Simulation summary

We ran r2SCAN+U on Mn3K2F8 (#65) and found that its magnetic moment is 0.00 μB per atom. When tetragonal MoZnSr2O6 is calculated with HSE06 hybrid DFT, the calculated least direct gap is 3.79 eV. We ran r2SCAN meta-GGA on the (311) surface plane of thorium dodecaboride (#225) and found that its surface energy is 2.81 J/m². When alpha-scandium is calculated with r2SCAN+rVV10, the largest atomic moment is 0.45 μB, the magnetisation is 0.32 T, the size of the spin polarisation at Fermi level is 16 % and the lead of parallel spins over the best other order is 13.5 meV per magnetic atom. We ran r2SCAN+rVV10 on realgar (arsenic monosulfide) and found that its calculated least direct gap is 1.98 eV. We ran r2SCAN meta-GGA on the (100) surface plane of Ni3ZrSi2 (#12) (remark: on the first side of (100), next to Ni and Zr) and found that its energy of H2O's fragments side by side in r2SCAN is -2.66 eV. When Nb2ScSi2 (#127) is calculated with r2SCAN meta-GGA, the magnetic moment is 0.00 μB per atom. When Sn2SrP2 (#166) is calculated with the study of doping limits (r2SCAN+rVV10, against HSE06's band edges), the n-type doping limit below the conduction-band bottom is 0.055 eV and the p-type doping limit above the valence-band top is -2.06 eV.